DFT results

PBEsol run on HfTiGe4 (space group C2/m) finished: E_form = -0.36 eV atom⁻¹
r2SCAN run on tetragonal Sc₂PdAg (space group P4/mmm) finished: E_form = -0.60 eV atom⁻¹
optB88-vdW run on tetragonal RbAuS₂ (space group P4/mbm) (remark: doubtful: it includes the strain energy of another functional's geometry) finished: E_form = -0.75 eV atom⁻¹
r2SCAN run on monoclinic Mo₂AsS₂ (space group P2₁/m) finished: E_form = -0.69 eV atom⁻¹
SOGGA run on hexagonal LaAgPb (space group P6₃mc) (remark: doubtful: it includes the strain energy of another functional's geometry) finished: E_form = -0.50 eV atom⁻¹
N12 run on tetragonal ordered Pb₅MgTe₂.₅Se₃S₀.₅ (space group I4mm) (remark: doubtful: it includes the strain energy of another functional's geometry) finished: E_form = -0.41 eV atom⁻¹
vdW-DF-cx run on Ca4Au3Bi (space group R-3m) finished: E_form = -0.81 eV atom⁻¹
r2SCAN run on orthorhombic ordered Ba₀.₅Sr₀.₅BiCuS₃ (space group Amm2) finished: E_form = -1.07 eV atom⁻¹
revTPSS run on monoclinic Ru₂RhCo₂Al₅ (space group Pm) (remark: doubtful: it includes the strain energy of another functional's geometry) finished: E_form = -0.72 eV atom⁻¹
rVV10 run on Mo3SeS3Te2 (space group Cm) finished: E_form = -0.61 eV atom⁻¹
r2SCAN-L run on orthorhombic ordered Cd₀.₄Hg₀.₂Mg₀.₄S₀.₈Se₀.₂ (space group Imm2) (remark: doubtful: it includes the strain energy of another functional's geometry) finished: E_form = -0.88 eV atom⁻¹
r2SCAN+D4 run on monoclinic La₆P₅S (space group C2/m) finished: E_form = -1.99 eV atom⁻¹
PBEsol run on monoclinic ordered BaSe₀.₆S₀.₂Te₀.₂ (space group Cm) finished: E_form = -2.01 eV atom⁻¹
WC run on monoclinic MgAg₃ZnGa (space group P2₁/m) (remark: doubtful: it includes the strain energy of another functional's geometry) finished: E_form = -0.10 eV atom⁻¹
LDA run on monoclinic VTeSe₄ (space group C2/m), atomically thin sheet, 1 layer (remark: doubtful: it includes the strain energy of another functional's geometry) finished: E_form = -0.18 eV atom⁻¹
r2SCAN+D4 run on monoclinic SbS₂ (space group C2/m) (remark: doubtful: it includes the strain energy of another functional's geometry) finished: E_form = -0.32 eV atom⁻¹
HSE06 run on Ag5Cu4 (space group I4/mmm) (remark: doubtful: it includes the strain energy of another functional's geometry) finished: E_form = 0.04 eV atom⁻¹
PBEsol run on orthorhombic ordered Ca₃Sn₀.₅Si₀.₂₅Ge₀.₂₅O (space group Pmm2) finished: E_form = -1.63 eV atom⁻¹
HSE06+D3(BJ) run on Ta2Te3 (space group P21/m) (remark: doubtful: it includes the strain energy of another functional's geometry) finished: E_form = -0.37 eV atom⁻¹
PBEsol run on Al2InGaN4 (space group Cm) (remark: doubtful: it relaxed to a cell whose proportions differ from the given one's by over 8%) finished: E_form = -0.86 eV atom⁻¹
r2SCAN+D3(BJ)-ATM run on triclinic La₅Lu₃Si₈O₂₈ (space group P1) (remark: doubtful: it includes the strain energy of another functional's geometry) finished: E_form = -3.46 eV atom⁻¹
r2SCAN run on monoclinic ordered In₂Se₀.₅S₀.₅ (space group C2/m) finished: E_form = -0.40 eV atom⁻¹
TM run on spinel zinc gallate (space group Fd-3m) finished: E_form = -1.88 eV atom⁻¹
r2SCAN run on orthorhombic HfTiNi (space group Pnma) finished: E_form = -0.34 eV atom⁻¹
r2SCAN+D3(BJ) run on hexagonal CsRbNaAs (space group P6₃mc) (remark: doubtful: it includes the strain energy of another functional's geometry) finished: E_form = -0.47 eV atom⁻¹
SevenNet-l3i5 (machine-learned potential) run on tetragonal Co₂Pt₃Cu (space group P4/mmm) finished: E_form = -0.12 eV atom⁻¹
TPSS run on triclinic Mg₄Zn₂CoNiF₁₆ (space group P-1) (remark: doubtful: it includes the strain energy of another functional's geometry) finished: E_form = -2.79 eV atom⁻¹
LDA run on Cs2PtSSe (space group Imm2) (remark: doubtful: it includes the strain energy of another functional's geometry) finished: E_form = -0.99 eV atom⁻¹
SevenNet-0 (machine-learned potential) run on cubic Rb₃CrH₆ (space group Fm-3m) finished: E_form = -0.19 eV atom⁻¹
r2SCAN+D3(BJ)-ATM run on Hf2Zr10AlGaSb4 (space group Imm2) finished: E_form = -0.72 eV atom⁻¹
PBEsol run on cubic PtGaGe (space group F-43m) finished: E_form = -0.50 eV atom⁻¹
AM05 run on BaSrSn2N4 (space group I-4) finished: E_form = -0.32 eV atom⁻¹